1. C13H15N3O2 in No. 2: r²SCAN+rVV10 valence-band separation Ev1 − Ev2 0.11 eV
2. ScPd3In2 in No. 123: DFT (r2SCAN) EFG tensor eigenvalue Vzz for Sc 1.63 ×10²¹ V/m², ηQ(Sc) 0.00, absolute value of the nuclear quadrupole coupling constant of scandium 8.67 MHz, highest nuclear quadrupole resonance frequency of scandium 1.86 MHz, EFG tensor eigenvalue Vzz for In -3.77 ×10²¹ V/m², ηQ(In) 0.00
3. AuAs2Te in No. 10: DFT (r2SCAN) smallest arsenic–arsenic separation d_min 2.46 Å, shortest Au–As distance 2.68 Å, shortest Au–Te distance 2.88 Å
4. C8H18Cl4N2O4Pt in No. 14: r²SCAN+rVV10 volume 9.6 Å³ per atom
5. FrCl4 in No. 1: r²SCAN+rVV10 energy above the convex hull 23 meV per atom, ρ_calc 3.56 g cm⁻³, formation energy with SOC -1.065 eV atom⁻¹
6. RbK3Tl4Cl8 in No. 166: r²SCAN+rVV10 energy above the convex hull 24 meV per atom, crystal binding energy relative to isolated atoms 3.20 eV atom⁻¹, ρ_calc 4.24 g cm⁻³, formation energy with SOC -1.682 eV atom⁻¹
7. MgSn3Se4 in No. 166: r²SCAN+rVV10 optical reflectivity R at 450 nm 59 %, optical reflectivity R at 550 nm 58 %, optical reflectivity R at 633 nm 52 %, optical reflectivity R at 650 nm 52 %
8. Li4PbGeO6 in No. 5: r²SCAN shifted to the HSE06 gap principal refractive index at 589 nm (axis nearly normal to the ab plane) 1.89, index of refraction at 4° to the a-axis for a wavelength of 589 nm 1.99, nb(589 nm) 2.00
9. TlInVBr6 in No. 163: r²SCAN+U+rVV10 shifted to the HSE06 gap refractive index for 589 nm light polarised normal to the c axis 2.11, index of refraction for c-polarized light (589 nm) 2.05
10. Ta2PtSe2S4 in C2/m: r²SCAN+rVV10 ⟨V_Bader⟩(Pt) 19.6 Å^3, ⟨V_Bader⟩(Ta) 12.0 Å^3, ⟨V_Bader⟩(Se) 25.0 Å^3, ⟨V_Bader⟩(S) 22.4 Å^3
11. Sr2FeO3F in P4/nmm: r²SCAN+U conduction-band effective mass 25.00 m_e
12. Pd6AuSb in No. 123: DFT (r2SCAN) ⟨V_Bader⟩(Pd) 15.4 Å^3, ⟨V_Bader⟩(Au) 17.6 Å^3, ⟨V_Bader⟩(Sb) 16.6 Å^3